Calculations on F6FeLiMn (No. 150) with r²SCAN+U yield an in-plane (ab) hole effective mass of 14 m_0 and an effective hole mass along the crystallographic c axis of 6.7 m_0.

With r²SCAN, we obtain for Sr3Cu4Si2 (C2/m) a stiffness matrix element C46 of 10.0 GPa.

With r²SCAN, we obtain for MgRuSi (Pnma) a stiffness matrix element C11 of 225 GPa, a stiffness matrix element C12 of 77.0 GPa, a stiffness matrix element C13 of 93.7 GPa, a stiffness matrix element C22 of 235 GPa, a stiffness matrix element C23 of 139 GPa and a stiffness matrix element C33 of 233 GPa.

With r²SCAN+rVV10, we obtain for PtSSe (No. 156) a pressure derivative of the band gap of -318 meV/GPa, a theoretical dE_g/d ln V of 7.84 eV, a theoretical derivative of the smallest direct gap with respect to ln V of 3.44 eV and a bulk modulus under hydrostatic loading of 24.6 GPa.